Simulation summary

crystal; space group; case; method; remark; result
low-density a-InGaZnO4 (ρ = 5.24 g/cm³); -; O atom (neighbours Ga at 1.88 Å (which has 4 O), Zn at 1.95 Å (4 O), In at 2.13 Å (6 O), Zn at 2.16 Å (4 O)), defect-free quenched configuration #7, spectral broadening 1 eV, measured ZnO peak used as the energy calibration standard; LAK with a full core hole on r2SCAN geometries; "such values missed their lab check; a learned potential made the glass"; "X-ray absorption onset E_onset at the O K edge (0.25 Mb criterion) 532.11 eV; spectral centroid Ec of the oxygen K-edge absorption in the range 528 to 548 eV 538.62 eV; location of the 1st of 2 maxima in the O K-edge absorption cross-section 538.3 eV; E_peak (O K-edge XAS, 2nd of 2 peaks) 546.6 eV"
reaction Ni(cyclo[CCHCHCHCH])(CH2CHCH2)* → Ni(CH2CHCH2)* + cyclo[CCHCHCHCH]* on Ni/Si-terminated NiSi(010) (axes b < a < c); -; -; harmonic transition-state theory on rev-vdW-DF2; "this method missed its lab check on barriers; an adsorbate's ring lies on the surface, and has nearly left its metal"; "log10 of the forward rate coefficient in s⁻¹ at 200 °C 9.1; log10 of the forward rate coefficient in s⁻¹ at 300 °C 9.8; log10 of the forward rate coefficient in s⁻¹ at 400 °C 10.2"
amorphous In-Ga-Zn oxide (In:Ga:Zn = 4:2:3); -; O atom (neighbours Ga at 1.88 Å (which has 4 O), Zn at 1.97 Å (4 O), Zn at 2.08 Å (4 O), In at 2.18 Å (6 O)), defect-free, quenched sample 5, 1 eV broadening, energy scale calibrated to ZnO's measured peak; r2SCAN with half a core hole; "not checked against measurements; a learned potential made the glass"; "O K-edge XANES peak height (absolute cross section, peak 1 of 3) 1.01 Mb; σ_abs at O K-edge peak 2 of 3 1.20 Mb; O K-edge XAS peak height (absolute cross section, 3rd of 3 peaks) 0.59 Mb"
GaP (space group F-43m) doped with 7.7×10²⁰ cm⁻³ S occupying 3.12% of the P sublattice; -; non-SOC calculation, ordered array of neutral impurities, host at its undoped r2SCAN lattice constants; HSE06 on r2SCAN geometries; this method missed its lab check; computed change in the gap between the host-like VBM and CBM on doping -0.017 eV
HF* → F* + H* elementary step on the (111) facet of TiSi2 in the C54 structure (Si termination, 15.4 F/nm² precoverage); -; 1.36 nm² surface supercell; r2SCAN+rVV10//rev-vdW-DF2; "the same calculation in rev-vdW-DF2 missed its lab check on clean surfaces' barriers; the surface itself rearranges; the layer rearranges into a lower form than its reference; the layer has a lower arrangement that the search missed; counts from the reactant's rearranged layer; may include a further rebuilding of the surface"; Ea from the adsorbed reactant 0.52 eV
Mo; #229; manganese atoms randomly occupying molybdenum lattice sites, concentration of 12.0 per 100 lattice sites, magnetic moments initialized parallel; r2SCAN on PBEsol geometries; "from only two cells; some moments ended antiparallel, which may not be the lowest order; this functional tends to overestimate metals' moments"; "average magnitude of the atomic magnetic moments 0.46 μB; maximum absolute atomic magnetic moment 3.15 μB"
β-Si3N4; -; Si_N-B_Si, 3-fold Si-coordinated N site, mean distance 1.73 Å, total magnetic moment 1 μB for q = -1 and 0 μB for q = -2, metastable configuration for q = -2; DD-r2SCAN; "one charge is never the lowest (negative U); the same atoms are lower as another defect; such values missed their lab check"; "classical (Franck-Condon) emission energy for radiative electron capture at charge -1 0.53 eV; vertical photoionisation energy for electron release from charge state -2 2.00 eV; vertical optical emission energy, defect to valence band, charge -2 before capture 4.95 eV; vertical optical transition energy for hole ionization at q = -1 6.42 eV"
amorphous InGaZnO_x (In/Ga/Zn molar ratio 2/3/1); -; "O atom (neighbours Ga at 1.86 Å (which has 4 O), In at 2.04 Å (5 O), In at 2.31 Å (5 O); 1.98 Å from the defect) at an O vacancy (charge +2; the missing O was bonded to 1 In and 2 Ga; nearest metals Ga at 2.2 Å, In at 2.2 Å, Ga at 2.8 Å, Zn at 3.0 Å and In at 3.1 Å)"; r2SCAN meta-GGA; "not checked against measurements; a learned potential made the glass; without the cell's charged background, about 0.2 eV higher per unit of positive charge; with the core hole its sign may differ"; "initial-state O 1s core-level binding energy shift relative to the O average in the defect-free film 0.43 eV; initial-state ΔBE(O 1s) vs. the same atom without the defect 0.35 eV"
transition state for the gas-phase protolysis reaction TiI4 + PH3 → Ti(PH2)I3 + HI; -; on the singlet potential energy surface; ωB97X-D3(BJ); -; "absolute frequency of the imaginary mode 631 cm-1; I–P bond length (additional bond between the reactants) 3.13 Å; MBO of the extra I–P bond between the two reactants 0.13; Hirshfeld partial charge summed over the first reactant's atoms -0.02 e"
attack by two HF(aq) on the SiN_x model cluster Si(NHSiH3)(NH2)2-NHSiH3 with rupture of the Si–N bond; -; 3 additional explicit water molecules, 1 M preassociated etchant, associative pathway; ωB97M-V/C-PCM//B3LYP-D4; this method missed its lab check; "Gibbs free energy of the third intermediate (adduct) relative to the separated reactants at 25 °C -85.4 kJ/mol; ΔG‡ of TS4 (H transfer) measured from the separated reactants at 25 °C -47.3 kJ/mol; Gibbs free energy change from the separated reactants to the fourth intermediate (an adduct) at 25 °C -42.1 kJ/mol; Gibbs free energy of TS5 (H transfer) relative to the separated reactants at 25 °C -46.3 kJ/mol; Gibbs free energy of the fifth intermediate (adduct) relative to the separated reactants at 25 °C -51.2 kJ/mol; TS6 Gibbs energy vs. free reactants (Si-N bond rupture, 25 °C) -42.0 kJ/mol"
0°-aligned GaSe bilayer with one layer shifting laterally from AbbA BccB to AbbA CaaC registry; -; 4 GPa pressure applied perpendicular to the layers, first letter is the lowest site, anion sites in capitals; DFT-LDA; not checked against measurements; "energy per unit length of a shear soliton (FK model) 1.297 eV/nm; tensile domain wall energy (Frenkel-Kontorova model) 2.098 eV/nm; tensile domain wall width (Frenkel-Kontorova model) 3.63 nm"
MeCpH adsorbed on Ir(100); -; MeCpH: 1-methylcyclopentadiene; rev-vdW-DF2; -; "d(C_ads–Ir_surf), shortest 2.14 Å; longest carbon-carbon bond length in the adsorbate 1.53 Å"
the reaction Rh(acac)* → Rh* + acac* on Rh(100); -; acac: acetylacetonate; RPBE//rev-vdW-DF2; this method puts whole depositions too far uphill; reaction energy for separately adsorbed reactants and products -0.04 eV
a single Mn adatom on Ti(0001) under 1.5% of biaxial compression; -; -; RPBE; "the same calculation in r2SCAN+rVV10 missed its lab check on metal adatoms; the adatom is metastable, as it's lower once it enters or rearranges the surface; functionals disagree on its spin"; E_ads (vs. isolated atom, negative = bound) -2.833 eV
shorted KNbO3 FeCAP (P4mm phase, (001) orientation) with LaO-terminated LaNiO3(001) on both sides; -; 17 cation planes thick, ending in NbO2, cubic perovskite LaNiO3 strained to fit the film, started as one domain, polarity named as it started, at the interface that the polarization points away from; r2SCAN+rVV10; "not checked against measurements; the film split into two opposed domains, so its polarization and field are only means"; "number of contacts from film Nb to electrode O, normalized by interface area 6.3 per nm²; shortest Nb(film)–O(electrode) distance 2.01 Å; average Nb–O contact length (Nb in the film, O in the electrode) 2.01 Å; number of contacts from film O to electrode La, normalized by interface area 25.4 per nm²; shortest O(film)–La(electrode) distance 2.87 Å; average O–La contact length (O in the film, La in the electrode) 2.87 Å"
bare Cu(110); -; "surface Cu atom (bonded to 7 Cu, and to Cl of the adsorbate; 0.1 Å above the adsorbate-free surface's top heavy atom; one of 2 alike) beside the adsorbed product of the step SiH2Cl2 → SiH2Cl* + Cl*, coverage 0.93 per nm²"; PBEsol ΔSCF on r2SCAN+rVV10 geometries; "its lab check passed, but had no case like this; the product may have lower forms"; "Cu 2p3/2 BE (vs. EF, one-point calibration to experiment) 932.39 eV; Cu 2p3/2 CLS relative to the substrate component -0.42 eV"
Si2Cl6 adsorbed on the N(CH3)2-precovered Si-terminated TaSi2(10-12) surface (2.6 N(CH3)2/nm²); -; 1.53 nm² surface supercell; rev-vdW-DF2; -; "net charge of the adsorbed species by Bader analysis -0.07 e; work function change upon adsorption, ΔΦ 0.15 eV; maximum harmonic vibrational wavenumber of the adsorbate 591 cm-1"
hexagonal GaN; -; Zn_Ga-S_N, charge 0, Cs symmetry, local vibrational mode: the 3rd highest of 3, in a phonon gap; HSE06 at r2SCAN's lattice; its lab check passed, but had no case like this; harmonic vibrational wavenumber 382 cm-1
rhombohedral LaAlO3; R-3c; interstitial Ar, in the growth that favours it most, with chemical potentials relative to the elements of 0 eV for Ar; r2SCAN with HSE06 band edges; "a lower state may be missing; not checked against measurements"; "formation energy (charge +2, Fermi level at VBM) 6.00 eV; formation energy (charge +1, Fermi level at VBM) 8.73 eV; formation energy (charge 0, Fermi level at VBM) 10.67 eV; formation energy (EF = Eg/2) 10.67 eV"
Mg/Sn co-substituted wurtzite AlN with cation-site fractions of 25% Mg and 25% Sn; -; zero stress, single Al24Mg12Sn12N48 SQS, homogeneous polarization switching via the nonpolar h-BN-like phase; r2SCAN meta-GGA; "the same calculation in r2SCAN+rVV10 missed its lab check; real films switch at far lower fields"; "forward-switching intrinsic Ec, from the steepest gradient of the energy–polarization path 25.3 MV/cm; intrinsic coercive field from the maximum slope of the switching path, backward 24.3 MV/cm"
ligand-exchange pathway from SiHCl3 + SiF4 to SiHCl2F + SiClF3 in the gas phase; -; -; ωB97X-D3(BJ); -; "entropy change of the reaction at 298 K and 1 bar 21.0 J/(mol K); ΔZPVE from reactants to products -0.4 kJ/mol"
fluorinated (-111)-oriented slab of monoclinic ZrO2 with 18.0 × 10¹⁴ fluorine atoms per cm²; -; "reaction Zr* + 4 F* + 3 CH3OH(g) → Zr vacancy + ZrF(OCH3)3(g) + 3 HF(g) at a top Zr atom (originally bonded to 6 F; already out on the surface, 6.4 Å from its lattice site), surface: rebuilt, cell area: 1.33 nm²"; RPBE//r2SCAN+rVV10; "r2SCAN+rVV10 missed its lab check on which materials etch; the surface has many rebuilt forms, and lower ones may exist; the surface is metastable, as it has a lower form"; overall reaction energy, normalised to the number of atoms removed 2.39 eV
clean hexagonal La2O3(0001); -; "O atom (bonded to H and C, and to La of the surface; donating an H bond to O) of intact adsorbed iPrOH, adsorbed at an areal density of 0.83/nm²"; r2SCAN on r2SCAN+rVV10 geometries; a little less sure, as it converged slowly; "O Bader charge (core-hole state, incl. hole charge) -0.75 e; adsorbate's uptake of Bader electrons in response to core ionisation (overstates the charge transfer) 0.17"
amorphous Ga-Zn oxide (Ga:Zn = 2:1); -; O atom (neighbours Ga at 1.85 Å (which has 4 O), Ga at 1.87 Å (4 O), Ga at 1.97 Å (5 O)) (the lower in binding energy of 2 such), defect-free, quenched sample 3, 1 eV broadening, energy scale calibrated to ZnO's measured peak; r2SCAN with a full core hole; "not checked against measurements; a learned potential made the glass"; "O K-edge XANES peak height (absolute cross section, peak 1 of 2) 1.04 Mb; σ_abs at O K-edge peak 2 of 2 1.11 Mb"